DFT results

An O atom (bonded to C) of intact adsorbed CoCp(CO)2 on pristine GaN(10-10) (θ = 1.01 nm⁻²) was studied in r2SCAN on r2SCAN+rVV10 geometries, where its Bader charge of O (ground state) equals -1.21 e, its Bader charge of O (with the core hole, counting its charge) equals -0.74 e and its adsorbate's gain of Bader electrons with the core hole (which overstates the charge transfer) equals 0.32.